Computed values

| crystal | symmetry | case | theory | remark | surface formation energy [J m-2] |
|---|---|---|---|---|---|
| BeGeAs2 | I-42d | (114) surface | r²SCAN | may be polar | 1.0 |
| MnO5Se(100) surface | No. 15 | - | r²SCAN | - | 0.6 |
| double perovskite AgCs2AsCl6(100) surface | - | - | r2SCAN+rVV10 | - | 0.3 |
| MgBaTe2(102) surface | No. 62 | - | r2SCAN+rVV10 | - | 0.6 |
| GaMg2CuS4(101) surface | No. 121 | - | r²SCAN | - | 0.7 |
| CdSiAsP(012) surface | No. 24 | - | r²SCAN | - | 0.7 |
| AuKSe2(110) surface | No. 127 | - | r2SCAN+rVV10 | - | 0.4 |
| SnV4O12 | C2 | (11-1) surface | r2SCAN+rVV10 | may be polar | 0.7 |
| InMg16Sr2(110) surface | No. 8 | - | r²SCAN | - | 0.7 |
| rubidium difluorophosphate(001) surface | No. 62 | - | r²SCAN | - | 0.1 |
| Sn2MgSb2(001) surface | No. 36 | - | r2SCAN+rVV10 | perhaps lowered by a distortion | 0.4 |
| GaCo6Mn5(10-11) surface | No. 164 | - | r²SCAN | - | 2.4 |
| CaGdHg2 | Fm-3m | (331) surface | r²SCAN | - | 0.9 |
| CdMg2S3(010) surface | No. 9 | - | r2SCAN+rVV10 | - | 0.7 |
| ordered Mg0.8Hg0.2S(10-17) surface | No. 166 | - | r2SCAN+rVV10 | - | 0.6 |
| Y2CaTe4(001) surface | No. 10 | - | r²SCAN | - | 0.4 |
| SnHgAg2Te2S2(001) surface | No. 5 | - | r²SCAN | - | 0.2 |
| ordered Cd0.8Zn0.2O(310) surface | No. 82 | - | r²SCAN | - | 1.1 |
| ZnLi2Si(0001) surface | No. 194 | - | r²SCAN | - | 0.4 |
| ZnPdY(20-21) surface | No. 189 | - | r²SCAN | - | 1.2 |
| In2Pd8Sb(113) surface | No. 123 | - | r²SCAN | - | 1.2 |
| Al6Fe10B(10-10) surface | No. 162 | - | r²SCAN | - | 2.1 |
| Sc3YO6(10-1) surface | No. 11 | - | r2SCAN+rVV10 | - | 1.7 |
| CoFe2Mn6(122) surface | No. 38 | - | r²SCAN | - | 2.1 |